Calculated properties

Formula, System, Method, Remark, Result
(101) surface of α-cristobalite SiO2 with a single-silanol density of 4.9 nm⁻², "surface O atom (bonded to Si, and to Sb of the adsorbate; 0.4 Å below the adsorbate-free surface's top heavy atom) beside the adsorbed product of the step O-Sb(OEt)2* + Te(SiMe3)2 → O-Sb(OEt)(Te(SiMe3))* + SiMe3(OEt) (earlier: Sb(OEt)3 binds at O-H and loses OEt as EtOH), coverage 0.61 per nm²", r2SCAN ΔSCF on r2SCAN+rVV10 geometries, "its lab check passed, but had no case like this; the product may have lower forms; less sure, as electrons probably drifted into a level that the hole pulls down", "core-level O 1s binding energy (from the vacuum level of the adsorbate-free surface, calibrated to one measured line) 536.75 eV; core-level O 1s binding-energy shift (relative to the substrate's own line) -1.22 eV; final-state (screening) part of the O 1s shift (relative to the substrate's own line) -0.90 eV"
amorphous HfO2 with 6.7 OH per nm², "surface O atom (bonded to 3 Hf; 3.9 Å below the adsorbate-free surface's top heavy atom) beside reacted SiH3Cl (split into SiH3 (on O) and Cl (on Hf)), coverage 0.84 per nm²", PBEsol ΔSCF on r2SCAN+rVV10 geometries, "its lab check passed, but had no case like this; one small patch, and a learned potential made the glass; other products may be lower", "core-level O 1s binding energy (from the vacuum level of the adsorbate-free surface, calibrated to one measured line) 534.35 eV; core-level O 1s binding-energy shift (relative to the substrate's own line) -0.16 eV"
"(0001) face of wurtzite-structure ZnO after hydroxylation, carrying 5.6 OH bridges per nm²", "surface O atom (bonded to H and Zn, and to Al of the adsorbate; 0.7 Å above the adsorbate-free surface's top heavy atom) beside reacted AlMe3 (split into C2H6Al (on O) and CH3 (on Zn)), coverage 0.92 per nm²", PBEsol ΔSCF on r2SCAN+rVV10 geometries, "its lab check passed, but had no case like this; the slab has an unscreened polarization field; the slab's own field lowers the top's lines by roughly 0.2 eV against the substrate's; other products may be lower", "core-level O 1s binding energy (from the vacuum level of the adsorbate-free surface, calibrated to one measured line) 535.25 eV; core-level O 1s binding-energy shift (relative to the substrate's own line) 1.72 eV"
"hydroxylated α-Al2O3(0001), with 15.3 bridging OH per nm²", "surface O atom (bonded to H and 2 Al, and to Al of the adsorbate; level with the adsorbate-free surface's top heavy atom) beside the adsorbed product of the step O-AlMeCl* + O3 → O-AlCl(CH2-OOOH)* (earlier: AlMe2Cl monomer binds at O-H and loses Me as CH4), coverage 0.73 per nm²", PBEsol ΔSCF on r2SCAN+rVV10 geometries, "its lab check passed, but had no case like this; the product may have lower forms", "core-level O 1s binding energy (from the vacuum level of the adsorbate-free surface, calibrated to one measured line) 536.62 eV; core-level O 1s binding-energy shift (relative to the substrate's own line) 2.28 eV"